Simulation summary

Ba2AlTaO6 (Fm-3m) | vdW-DF-cx | bulk modulus 175 GPa
SrMgPt2Si2 (P-3m1) | DFT-HSE06 | bulk modulus 98 GPa
Y2IrNi3 (R-3m) | DFT-HSE06 | bulk modulus 144 GPa
Ni6Ga4AlSi (I4/mmm) | MACE-MPA-0 (machine-learned potential) | bulk modulus 158 GPa
In2GeTe (I-42d) | DFT-PBEsol | bulk modulus 42 GPa
SnHfSi2O8 (Cmm2) | DFT-PBEsol | bulk modulus 233 GPa
PtTe2 (platinum ditelluride) (P-3m1) | DFT-r2SCAN | bulk modulus 41 GPa
K2TiF4Cl2 (C2/m) | DFT-PBEsol | bulk modulus 19 GPa
W2CuPd3 (Pmm2) | PET-MAD-S 1.6 (machine-learned potential) | bulk modulus 224 GPa
HfTiGaC (P-3m1) | PET-OMAD-S (machine-learned potential) | bulk modulus 134 GPa
Cs4Bi3SbN4 (Cm) | PET-OMAD-S (machine-learned potential) | bulk modulus 9 GPa
MoWS6 (C2/m) | DFT (LDA) | bulk modulus 96 GPa